Computed values

Q: What does HSE give for Zn3Pt (space group P4/mmm, no. 123)?
A: The ΔHf is -0.3 eV per atom.

Q: What does r²SCAN give for LaBr2Cl (space group Cmcm)?
A: The ΔHf is -2.5 eV per atom.

Q: What does HSE give for SnPb2BaTe4 (space group P2/m, no. 10)?
A: The ΔHf is -0.8 eV per atom.

Task: estimate the AM05 result for scheelite-type VYO4 (space group I41/a, no. 88).
Answer: ΔHf -3.2 eV per atom

Task: estimate the PET-OMAD-S (machine-learned potential) result for YPd2In (space group Fm-3m).
Answer: ΔHf -0.8 eV per atom

Task: estimate the SevenNet-l3i5 (machine-learned potential) result for BaSnF4 (space group P4/mmm).
Answer: ΔHf -3.1 eV per atom

Q: What does HSE give for LuSbO4 (space group I41/a, no. 88)?
A: The ΔHf is -2.4 eV per atom.

Q: What does r²SCAN give for Ba2NbSnO6 (space group Fm-3m)?
A: The ΔHf is -2.8 eV per atom.

Task: estimate the r²SCAN result for ordered In0.5Ga0.5S (space group P3m1, no. 156) (remark: doubtful: it includes the strain energy of another functional's geometry).
Answer: ΔHf -0.7 eV per atom

Task: estimate the RPA@r2SCAN result for AlCuPtRh (space group Pmmm, no. 47).
Answer: ΔHf -0.6 eV per atom

Task: estimate the GGA-PBEsol result for WTa2HfC4 (space group Pmm2, no. 25).
Answer: ΔHf -0.6 eV per atom

Q: What does GGA-PBEsol give for Mo2Ta3 (space group I4/mmm, no. 139)?
A: The ΔHf is -0.2 eV per atom.

Q: What does r²SCAN give for CoIrW2 (space group I4/mmm, no. 139)?
A: The ΔHf is 0.0 eV per atom.

Q: What does r2SCAN+D3(BJ)-ATM give for CaSr3SO3 (space group Amm2, no. 38)?
A: The ΔHf is -2.8 eV per atom.

Q: What does PBEsol+SOC give for Ag5ScSi (space group P4/mmm, no. 123) (remark: doubtful: it includes the strain energy of another functional's geometry)?
A: The ΔHf is 0.0 eV per atom.

Q: What does LDA give for MgCuAgSc (space group F-43m, no. 216) (remark: doubtful: it includes the strain energy of another functional's geometry)?
A: The ΔHf is -0.2 eV per atom.

Q: What does r2SCAN+rVV10 give for AlIr2VY (space group I-4m2, no. 119)?
A: The ΔHf is -0.8 eV per atom.

Task: estimate the r²SCAN result for Al2BaSe4 (space group Ama2, no. 40).
Answer: ΔHf -1.4 eV per atom

Task: estimate the r²SCAN result for NbGaN2 (space group P3m1).
Answer: ΔHf -0.6 eV per atom

Task: estimate the HSE result for ZnPtHfMg (space group F-43m, no. 216).
Answer: ΔHf -0.7 eV per atom

Task: estimate the rMS-RPBEl result for IrTi6Sb (space group Pm-3, no. 200).
Answer: ΔHf -0.5 eV per atom

Task: estimate the GGA-PBEsol result for ZnNbTi2 (space group I4/mmm, no. 139).
Answer: ΔHf -0.1 eV per atom

Task: estimate the PET-OMat-S (machine-learned potential) result for YScS3 (space group R3c, no. 161).
Answer: ΔHf -2.0 eV per atom

Q: What does RPA@r2SCAN give for NiIrCaSi2 (space group I-4m2, no. 119)?
A: The ΔHf is -0.7 eV per atom.